Calculated properties

When Hg2 Pb3 S3 Te2 (#119) is calculated with DFT (r2SCAN), the hole effective mass mh* harmonically averaged over directions is 1.017 m_0.